First-principles data

formula & space group & method & remark & result \\
\hline
HgO & P3_121 & MACE-MPA-0 (machine-learned potential) & - & shear modulus (Hill average) 13.80 GPa; Young's modulus (Hill average) 35.53 GPa; energy relative to the zinc blende structure -108.4 meV/atom; Poisson's ratio (Hill average) 0.288; longitudinal speed of sound in a polycrystal 2.157 km/s; transverse speed of sound in a polycrystal 1.177 km/s \\
BaSrMgReO6 & F-43m & PET-OMat-S (machine-learned potential) & - & shear modulus (Hill average) 68.48 GPa; Young's modulus (Hill average) 174.3 GPa; elastic constant C11 203.4 GPa; elastic constant C12 90.12 GPa; elastic constant C44 77.75 GPa; Poisson's ratio (Hill average) 0.273 \\
LiCr3O8 & Pnnm & DFT (PBEsol) & not the ground state & shear modulus (Hill average) 43.33 GPa; Young's modulus (Hill average) 101.0 GPa; largest spin moment on one atom 2.082 μB; Poisson's ratio (Hill average) 0.166; longitudinal speed of sound in a polycrystal 5.569 km/s; transverse speed of sound in a polycrystal 3.525 km/s \\
LuInGa2O6 & P-3m1 & SevenNet-l3i5 (machine-learned potential) & - & shear modulus (Hill average) 73.16 GPa; Young's modulus (Hill average) 191.5 GPa; elastic constant C11 250.1 GPa; elastic constant C12 123.4 GPa; elastic constant C13 127.8 GPa; elastic constant C33 245.4 GPa \\
V2Si3C5 & P3m1 & MACE-MPA-0 (machine-learned potential) & - & shear modulus (Hill average) 81.73 GPa; Young's modulus (Hill average) 212.4 GPa; elastic constant C11 335.3 GPa; elastic constant C12 128.4 GPa; elastic constant C13 109.9 GPa; elastic constant C33 246.0 GPa \\
Ba2SrTi3O9 & P-3m1 & MACE-MPA-0+D3(BJ) (machine-learned potential) & - & shear modulus (Hill average) 111.8 GPa; Young's modulus (Hill average) 278.0 GPa; elastic constant C11 336.7 GPa; elastic constant C12 107.1 GPa; elastic constant C13 98.79 GPa; elastic constant C33 341.9 GPa \\
Ta5NbC6 & P-3m1 & PET-MAD-S 1.6 (machine-learned potential) & - & shear modulus (Hill average) 136.6 GPa; Young's modulus (Hill average) 346.4 GPa; elastic constant C11 424.1 GPa; elastic constant C12 133.0 GPa; elastic constant C13 190.9 GPa; elastic constant C33 360.5 GPa \\
Ge5Si7 & Cm & GFN1-xTB (tight binding) & - & shear modulus (Hill average) 40.27 GPa; Young's modulus (Hill average) 103.2 GPa; Poisson's ratio (Hill average) 0.282; Vickers hardness (empirical estimate) 6.081 GPa; longitudinal speed of sound in a polycrystal 6.261 km/s; transverse speed of sound in a polycrystal 3.451 km/s \\